[isotropic Eliashberg theory in r2SCAN] MoBeB (molybdenum beryllium boride) (P6_3/mmc): r2SCAN-based critical temperature within the isotropic Migdal–Eliashberg formalism = 0.0 K